Simulation summary

Si–Si bond cleavage in the silicon cluster model SiH(SiH3)2-SiH3 by HF and acetic acid in aqueous solution, 3 additional explicit water molecules, 1 M preassociated etchant, associative pathway / r2SCAN-D4/SMD//B3LYP-D4 (remark: this method missed its lab check) / Gibbs energy barrier at 25 °C (largest rise from the reactants or any minimum reached first): 124.0 kJ/mol / log10 of the Eyring rate per bond in s⁻¹ (25 °C, 1 mol/L of preassociated etchant): -8.9
β-Si3N4(0001) surface terminated with 6.0 NH2 and 6.0 NH per nm², band of the antisymmetric N-H stretch of weakly hydrogen-bonded NH2 bonded to Si (one mode per cell) at the reacting site before the step N-H* + SiH2I2 → N-SiH2I* + HI, A_cell = 1.5 nm² / r2SCAN+rVV10 (remark: such values missed their lab check in r2SCAN+rVV10) / harmonic wavenumber: 3601 cm-1 / harmonic wavenumber with D in place of H: 2654 cm-1
Zr–O bond cleavage in Zr(OH)3-OZr(OH)3 (a cluster model of ZrO2) by H3PO4 in aqueous solution, explicit solvation by 3 further H2O, 1 mol dm⁻³ etchant, mechanism in which the metal first coordinates the new ligand / r2SCAN-D4/SMD//B3LYP-D4 (remark: this method missed its lab check; includes the metal's uptake of water; the metal may hold too few waters; forms with a further bridge, which can be much lower, were left out) / Gibbs energy of the reactant complex relative to the separated reactants (25 °C): -86.5 kJ/mol / Gibbs energy of the first transition state relative to the separated reactants (Zr-O forms, 25 °C): -79.7 kJ/mol / Gibbs energy of the first intermediate relative to the separated reactants (with the bond whole and a new group other than water on the metal, 25 °C): -119.9 kJ/mol / Gibbs energy of the second transition state relative to the separated reactants (Zr-O forms, 25 °C): -79.2 kJ/mol / Gibbs energy of the second intermediate relative to the separated reactants (with the bond whole and a new group other than water on the metal, 25 °C): -114.2 kJ/mol / Gibbs energy of the third transition state relative to the separated reactants (2 H transfers, 25 °C): -77.2 kJ/mol
(2×2)-O_hcp/Ru(0001) at θ_O = 0.25, C atom (bonded to 3 H and C; one of 3 alike) of intact adsorbed NEt3, 0.99 nm⁻² coverage / PBEsol ΔSCF on r2SCAN+rVV10 geometries (remark: its lab check passed, but had no case like this; the hole is probably overscreened in this small cell) / core-level C 1s binding energy (from the Fermi level, calibrated to one measured line): 284.96 eV
amorphous InGaZnO4 generated with a cooling rate of 3 K/ps, metal with the most spin at an O vacancy (charge +1) / LAK on r2SCAN geometries (remark: not checked against measurements; a learned potential made the glass; the isotropic part lacks core polarization; such forms are almost never the stable ones; some sites may ionize in a larger cell) / isotropic ⁶⁹Ga hyperfine coupling (mean over 19 sites where that is Ga): 1832 MHz / isotropic ⁶⁹Ga hyperfine coupling (lowest of 19 sites where that is Ga): 553 MHz / isotropic ⁶⁹Ga hyperfine coupling (highest of 19 sites where that is Ga): 3176 MHz / scatter (1σ) of the isotropic ⁶⁹Ga hyperfine coupling (over 19 sites where that is Ga): 708 MHz
H2O2 adsorbate on a substrate-free WSe2 monolayer, adsorbed without dissociation, 0.66/nm² / RPBE-D3//r2SCAN+rVV10 (remark: not checked against measurements) / adsorption energy (negative if bound): -0.22 eV
wurtzite AlN with 12.5% Ca and 12.5% Si on the cation sublattice, cell and ions relaxed to zero stress, one Al36Ca6Si6N48 SQS cell, single ferroelectric domain / r2SCAN (remark: not checked against measurements) / elastic constant C11: 329 GPa / elastic constant C12: 133 GPa / elastic constant C13: 105 GPa / elastic constant C33: 317 GPa / elastic constant C44: 99 GPa
polar orthorhombic (Pca21) ZrO2 with Nd on 6.25% of the cation sites and compensating vacancies on 1.56% of the O sites, fully relaxed, single Zr30Nd2O63 SQS / PBEsol (remark: not checked against measurements) / lattice constant a: 5.279 Å / lattice constant b: 5.073 Å / lattice constant c: 5.109 Å
the gas-phase abstraction Rh(Me-amd)(CO)2 + OH → Rh(CH3NC(CH2)NCH3)(CO)2 + H2O, Me-amd: N,N'-dimethylacetamidinate / ωB97M-V//ωB97X-D3(BJ) (remark: this method missed its lab check on activation energies) / activation enthalpy at 298 K (from separated reactants, doublet path): -34.7 kJ/mol
clean Cu(111), bis(ethylcyclopentadienyl)ruthenium adsorbed on a full inhibitor layer of 1,3-dimethylimidazol-2-ylidene (bound by IMe → C5H7N2* + ½ H2; 3.4 per nm²), less one molecule per cell,, slab cell with a surface area of 1.48 nm² / transition-state theory on rev-vdW-DF2//r2SCAN+rVV10 (remark: not checked against measurements; with estimated vibrations) / Arrhenius activation energy of molecular desorption (250 °C): 0.62 eV / log10 of the rate constant of molecular desorption in s⁻¹ (150 °C): 10.8 / log10 of the rate constant of molecular desorption in s⁻¹ (250 °C): 12.3
Hf2 Pd1 (space group Fd-3m), r2SCAN-optimized geometry / LAK (remark: it has a gap, or nearly one, in some functional, so may be no metal) / mean Fermi velocity: 1.41 ×10⁵ m/s
zinc blende AlN with B on 20.8% of the cation sites, stress-free, one quasi-random Al38B10N48 cell / LDA (remark: not checked against measurements) / energy relative to the wurtzite phase: 49.3 meV per formula unit
HfO2/SiO2 gate stack on Si(110), O atom (bonded to 2 Si at 1.61 to 1.67 Å with an angle of 141°; 3.3 Å from the defect's centre; 0.6 Å into the amorphous SiO2 from the Si/SiO2 interface at the channel's lower face) at a Si dangling bond (backed by three Si, a centre of the Pb family) (charge -1; 0.6 Å into the Si from the Si/SiO2 interface at the channel's lower face) in a stack / HSE06 (remark: one small model of the interface) / intrinsic-atomic-orbital (IAO) charge of O (ground state): -0.90 e
CH3CH(CH2)CH3 transfer from adsorbed Ta(CH3CH(CH2)CH3)Cl4 to the Al-terminated Al3Ta(110) surface to leave adsorbed TaCl4 / harmonic transition-state theory on optB88-vdW//rev-vdW-DF2 (remark: the same calculation in rev-vdW-DF2 missed its lab check on barriers; the program warned about an electronic state) / log10 of the backward rate constant in s⁻¹ (300 °C, per site at unit coverages): -1.0
oxygen vacancy (V_O) in the vicinity of the β-Ga2O3(-201)/amorphous Al2O3 interface, at a depth of 4.4 Å in amorphous Al2O3 from interface 2, 3-fold coordinated by Al / HISS (remark: one site in one model; shallow levels aren't counted; a nearby site is lower; a lower state of another sort isn't counted; a lower structure may be missing) / stable charge with the Fermi level at the VBM of β-Ga2O3: 2 e / stable charge with the Fermi level at the CBM of β-Ga2O3: 1 e
4H-SiC, substitutional Cd impurity at the Si site, h configuration on the Si sublattice, M(q = -1) = 1 μ_B, M(q = -2) = 0 μ_B / r2SCAN (remark: this method missed its lab check) / transition level above valence band (-1/-2): 1.15 eV / transition level below conduction band (-1/-2): 1.46 eV
9R Li, monocrystalline with (10-11) top facet, current flow along [-12-10], zero surface specularity / r2SCAN + a Boltzmann size-effect model / thin-film resistivity at 295 K (5 nm thick): 16.6 μΩ cm / thin-film resistivity at 295 K (10 nm thick): 13.2 μΩ cm / thin-film resistivity at 295 K (20 nm thick): 11.3 μΩ cm
clean Mo(110), reaction Mo(NtBu)2(NMe2)2 → Mo(NtBu)(NMe2)2* + NtBu* (Mo(NtBu)2(NMe2)2 = bis(tert-butylimido)bis(dimethylamido)molybdenum) at a full inhibitor layer of acetic acid (bound by AcOH → C2H3O* + O* + ½ H2; 3.9 per nm²), less one molecule per cell,, slab cell with a surface area of 1.54 nm² / optB88-vdW//r2SCAN+rVV10 (remark: not checked against measurements; from a constrained structure, not a true saddle; the inhibitors move aside, over an unknown barrier) / transition-state energy (relative to the separated reactants): 0.46 eV / activation barrier (from the adsorbed state): 1.91 eV / shift of the transition-state energy by the inhibitor (inhibited less uninhibited surface, each at its best site): 4.68 eV
gas-phase reaction between WOF4 and NH3 yielding the addition product W(NH2)(OH)F4 / PBE0-D3(BJ)//ωB97X-D3(BJ) (ωB97X-V for some structures) (remark: not checked against measurements) / activation enthalpy at 298 K (from separated reactants, singlet path): 99.1 kJ/mol
amorphous In-Ga-Zn-O (In:Ga:Zn = 3:1:1), O atom (bonded to 3 In and 1 Ga; 2.05 Å from the defect) at an O vacancy holding two H (charge +2; as one H on metal and a hydroxyl; the missing O was bonded to 2 In and 2 Zn; nearest metals In at 2.0 Å, Zn at 2.2 Å, In at 2.4 Å, Zn at 2.7 Å and Zn at 3.1 Å) / r2SCAN (remark: such values missed their lab check; a learned potential made the glass) / quadrupole coupling C_Q of ¹⁷O: 2.89 MHz / field-gradient asymmetry η: 0.38
AlMe3 adsorbed on α-cristobalite SiO2(101) with 4.9 NH2 per nm², adsorbed without dissociation, 0.61/nm² / RPA+rSE@PBEsol//r2SCAN+rVV10 (remark: not checked against measurements; counts from the monomer, though the vapour can be largely dimers; the surface is metastable, as it has a lower form) / adsorption energy (negative if bound): -1.47 eV
monoclinic ZrO2, substitutional Al impurity at the Zr site, Q = +1, S = 1, ~C1 / DD-PBE0 on HSE06 geometries (remark: a lower, rearranged state exists) / net spin on all the Al atoms: -0.01 electrons / net spin on all the O atoms: 2.07 electrons / net spin on all the Zr atoms: -0.06 electrons
the reaction CH3CHCH* → CH3CCH* + H* on Al-terminated RuAl(100) / harmonic transition-state theory on optB88-vdW//rev-vdW-DF2 (remark: the same calculation in rev-vdW-DF2 missed its lab check on barriers) / log10 of the forward rate constant in s⁻¹ (200 °C): 1.2 / log10 of the forward rate constant in s⁻¹ (300 °C): 3.0 / log10 of the forward rate constant in s⁻¹ (400 °C): 4.3
gas-phase dissociative ionization e⁻ + HfCl4(SMe2) → HfCl3(SMe2) + Cl⁺ + 2 e⁻ / ωB97M-V//ωB97X-D3(BJ) (remark: not checked against measurements) / thermochemical threshold energy at 0 K: 18.12 eV
diamond-cubic Ge (space group Fd-3m), vacancy–F defect pair (V_Ge–F_i), M_tot = 2 μ_B at q = -1, M_tot = 1 μ_B at q = -2 / HISS (remark: the spin is unsure; this method missed its lab check) / transition level above valence band (-1/-2): 0.78 eV / transition level below conduction band (-1/-2): 0.28 eV
diamond cubic Si (space group Fd-3m), interstitial As, net spin 1 μB at charge 0 and 0 μB at charge -1 / DD-r2SCAN (remark: one vibration describes it poorly; such values missed their lab check) / Huang Rhys factor (charge 0, from the geometry of charge -1): 12 / effective phonon energy (charge 0, along the 0/-1 configuration coordinate): 10 meV / Huang Rhys factor (charge -1, from the geometry of charge 0): 12 / effective phonon energy (charge -1, along the 0/-1 configuration coordinate): 10 meV
an N dangling bond (backed by two Si and one Ga) near the interface of Si3N4 on the polar faces of Al0.25Ga0.75N, 1.4 Å into the amorphous Si3N4 from interface 1, the metal face, (0001), of Al0.25Ga0.75N against Si3N4 / HSE06 (remark: one site in one model) / net spin moment (charge state -1): 0.00 μB / length of the N atom's shortest bond, to Si (charge state -1): 1.717 Å / intrinsic atomic orbital (IAO) charge of the N atom (charge state -1): -1.02 e
atomic hydrogen incorporated interstitially just below the (111)-oriented Rh surface, H adlayer at 14.2 at./nm² (8 at./cell), most weakly held atom buried at its energetically preferred site no more than 2.15 Å down, rest of the layer still on the surface / r2SCAN+rVV10 on rescaled rev-vdW-DF2 geometries (remark: the same calculation in rev-vdW-DF2 missed its lab check on pure metals; the slab may have a lower magnetic state) / energy relative to H on the surface: 0.71 eV
electron-attachment-induced cleavage of vapor-phase CF2ClI into neutral CF2Cl and the atomic iodine anion / B2GP-PLYP-D3(BJ)//ωB97X-D3(BJ) (remark: not checked against measurements) / thermochemical threshold energy at 0 K: -0.92 eV
gas-phase reaction InH3 → InH + H2 / transition-state theory on r2SCAN-D4//PBE0-D3(BJ) (remark: not checked against measurements) / log10 of the high-pressure rate constant in s⁻¹ (200 °C): -8.7 / log10 of the high-pressure rate constant in s⁻¹ (300 °C): -4.7 / log10 of the high-pressure rate constant in s⁻¹ (400 °C): -1.9
isolated Cl⁰–Lu⁰ atom pair, lowest state identified, atoms colliding head-on, vs. initial relative kinetic energy / scalar-relativistic LDA (remark: not checked against measurements) / distance of closest approach (at 1000 eV): 0.580 Å / distance of closest approach (at 3000 eV): 0.4117 Å
isolated Ca⁰–In⁰ atom pair, lowest state identified, atoms colliding head-on, vs. initial relative kinetic energy / scalar-relativistic Hartree-Fock (remark: not checked against measurements) / distance of closest approach (at 1000 eV): 0.601 Å / distance of closest approach (at 3000 eV): 0.4087 Å